Calculated properties

With TM, we obtain for iridium tungsten oxide (IrWO4) in I41md (remark: doubtful) a formation energy from the elements of -1.31 eV/atom.

Calculations on silicon phosphide in R-3m with RPA@r²SCAN yield a formation energy from the elements of -0.18 eV/atom. When SiP (Cmc21) is measured, the formation enthalpy is -62 kJ/mol (298 K, relative to white phosphorus).

With r²SCAN+SOC, we obtain for MgZnCdSSe2 in Cc (remark: doubtful: it includes the strain energy of another functional's geometry) a formation energy from the elements of -1.07 eV/atom.

Calculations on ordered In0.5Ga0.25Al0.25Sb in Pm with HSE06 yield a formation energy from the elements of -0.23 eV/atom.

Calculations on Sc3HfZr2Ru6 intermetallic in Immm with r²SCAN+rVV10 yield a formation energy from the elements of -0.73 eV/atom.

With PET-OMat-S (machine-learned potential), we obtain for Pt3Ni2In intermetallic in P4/mmm a formation energy from the elements of -0.15 eV/atom.

Calculations on YBaNO in P4/mmm with LDA (remark: doubtful: it includes the strain energy of another functional's geometry) yield a formation energy from the elements of -2.02 eV/atom.

With r2SCAN, we obtain for Sc2B2AlN5 in R3m a formation energy from the elements of -0.56 eV/atom.

Calculations on PbBaSO6 in P312 with HSE06 yield a formation energy from the elements of -1.29 eV/atom.

With r2SCAN, we obtain for CuNbAl2 in P4/mmm a formation energy from the elements of -0.39 eV/atom.

With r²SCAN+SOC, we obtain for V4C2PS in P-6m2 a formation energy from the elements of -0.84 eV/atom.

With HSE06, we obtain for Ag2Cu3 intermetallic in R-3m (remark: doubtful: it includes the strain energy of another functional's geometry) a formation energy from the elements of 0.17 eV/atom.

With PET-MAD-S 1.6 (machine-learned potential), we obtain for rubidium rhodium telluride (RbRhTe2) in R-3m a formation energy from the elements of -0.72 eV/atom.

With r2SCAN, we obtain for MgAs2O6 in C2/m a formation energy from the elements of -1.60 eV/atom.

With MS0, we obtain for sodium lanthanum indium chloride (NaLaIn2Cl6) in R3 a formation energy from the elements of -1.73 eV/atom.

Calculations on SnZnCu2SeTe3 in Cm with PBEsol yield a formation energy from the elements of -0.21 eV/atom.

With PBEsol, we obtain for CaHf2Ir2 in I4/mmm a formation energy from the elements of -0.70 eV/atom.

Calculations on yttrium scandium sulfide (Y3ScS8) in P1 with r2SCAN yield a formation energy from the elements of -1.97 eV/atom.

Calculations on In4NSbAs2 in Pmm2 with r²SCAN+D3(BJ)-ATM+SOC yield a formation energy from the elements of -0.15 eV/atom.

Calculations on Ni2Co4ScLaC2 in I4/mmm with MS-PBEl yield a formation energy from the elements of -0.02 eV/atom.

Calculations on Pt4TeS3 in Pm with r2SCAN (remark: doubtful: it includes the strain energy of another functional's geometry) yield a formation energy from the elements of -0.19 eV/atom.

With GAM, we obtain for barium calcium tin sulfide (Ba3Ca2SnS6) in C2 a formation energy from the elements of -1.54 eV/atom.

With rSCAN, we obtain for silver vanadium telluride (Ag3VTe4) in P-43m (remark: doubtful: it includes the strain energy of another functional's geometry) a formation energy from the elements of -0.21 eV/atom.

With PET-OMat-S (machine-learned potential), we obtain for ordered In0.25Ga0.75P in Pmm2 a formation energy from the elements of -0.36 eV/atom.